compound & space group & system & theory & remark & result \\
\hline
diamond cubic Si & Fd-3m & B on Si's site next to Zn on Si's site, charge 0, spin 1/2, about Cs symmetry, nucleus: Si with 3 Si at 2.32 to 2.36 Å and 1 Zn at 2.42 Å, with the most spin, mean of 2 alike & r2SCAN on HSE06 geometries & the ground state is unsure; probably depends on the cell's size & net spin on the atom (in its Voronoi cell) 0.127 electrons \\
sinoite (Si$_2$N$_2$O) & - & Sn at the Si position, charge -1, spin 1/2, about C1 symmetry, nucleus: Sn with 1 O at 2.02 Å and 3 N at 2.05 to 2.11 Å, part of the defect and with the most spin & PBEsol on HSE06 geometries & this charge is never the stable one & net spin on the atom (in its Voronoi cell) 0.404 electrons \\
HfO$_2$ & Pca2$_1$ & Hf-site vacancy, charge -3, spin 1/2, about C1 symmetry, nucleus: Hf with 7 O at 2.03 to 2.26 Å, 3.2 Å from the atom with the most spin & DD-PBE0 on HSE06 geometries & this charge is never the stable one; the electron may be partly the host's own & net spin on the atom (in its Voronoi cell) -0.003 electrons \\
ordered Hf$_{0.5}$Zr$_{0.5}$O$_2$ & Pc & N interstitial defect, polar orthorhombic phase, Hf and Zr in alternate (001) planes, charge +2, spin 1/2, about C1 symmetry, nucleus: Hf with 7 O at 1.97 to 2.27 Å and 1 N at 2.37 Å, 2.37 Å from the atom with the most spin & PBEsol on HSE06 geometries & - & net spin on the atom (in its Voronoi cell) 0.024 electrons \\
4H-SiC & P6$_3$mc & Si-site vacancy paired with a F interstitial defect, 4H polytype, charge -1, spin 1, on the hexagonal site of Si, about Cs symmetry, nucleus: F with 1 C at 1.43 Å, part of the defect, 2.41 Å from the atom with the most spin & DFT-HSE06 & - & net spin on the atom (in its Voronoi cell) 0.078 electrons; net s spin on the atom (in its PAW sphere) -0.001 electrons; net p spin on the atom (in its PAW sphere) 0.068 electrons \\
beta-Si$_3$N$_4$ & P6$_3$/m & Fe interstitial defect, charge -2, spin 1, about Cs symmetry, nucleus: Si with 4 N at 1.71 to 1.74 Å, 3.69 Å from the atom with the most spin, mean of 2 alike & DD-PBE0 on HSE06 geometries & - & net spin on the atom (in its Voronoi cell) -0.003 electrons \\
quartz (SiO$_2$) & P3$_2$21 & B at the Si position paired with an O-site vacancy, charge 0, spin 1/2, about C1 symmetry, nucleus: Si with 3 O at 1.62 to 1.63 Å, with the most spin & DFT-HSE06 & - & net spin on the atom (in its Voronoi cell) 0.702 electrons; net s spin on the atom (in its PAW sphere) 0.127 electrons; net p spin on the atom (in its PAW sphere) 0.163 electrons; net d spin on the atom (in its PAW sphere) 0.020 electrons \\
monoclinic ZrO$_2$ & - & C at the O position paired with a H interstitial defect, charge 0, spin 1/2, on the O site with 3 Zr at a mean 2.09 Å, about C1 symmetry, nucleus: Zr with 6 O at 2.10 to 2.24 Å, 1 C at 2.21 Å and 1 H at 2.25 Å, 2.21 Å from the atom with the most spin & DD-PBE0 on HSE06 geometries & this charge is never the stable one & net spin on the atom (in its Voronoi cell) 0.015 electrons \\
zinc-blende Si$_{0.5}$Ge$_{0.5}$ & - & Ge-site vacancy, an ordered alloy, charge -3, spin 1/2, about C2v symmetry, nucleus: Si with 3 Ge at 2.47 to 2.56 Å and 1 Si at 2.73 Å, with the most spin, mean of 2 alike & DFT-HSE06 & a lower, rearranged state exists; the state is in doubt & net spin on the atom (in its Voronoi cell) 0.181 electrons; net s spin on the atom (in its PAW sphere) 0.058 electrons; net p spin on the atom (in its PAW sphere) 0.037 electrons; net d spin on the atom (in its PAW sphere) 0.002 electrons \\
diamond (C) & - & substitutional As impurity, charge 0, spin 1/2, about C3v symmetry, nucleus: C with 4 C at 1.54 Å, 6.13 Å from the atom with the most spin & r2SCAN on HSE06 geometries & the cell is far too small for this state & net spin on the atom (in its Voronoi cell) 0.005 electrons \\
bixbyite In2O3 & Ia-3 & interstitial N, charge +1, spin 1, about C1 symmetry, nucleus: O with 4 In at 2.17 to 2.23 Å, 2.72 Å from the atom with the most spin & r2SCAN on HSE06 geometries & - & net spin on the atom (in its Voronoi cell) 0.036 electrons \\
InGaZnO$_4$ & P2/m & Mn at the Ga position, Ga and Zn ordered in rows, charge 0, spin 2, about Cs symmetry, nucleus: Mn with 5 O at 1.90 to 1.97 Å, part of the defect and with the most spin & PBEsol on HSE06 geometries & - & net spin on the atom (in its Voronoi cell) 3.597 electrons \\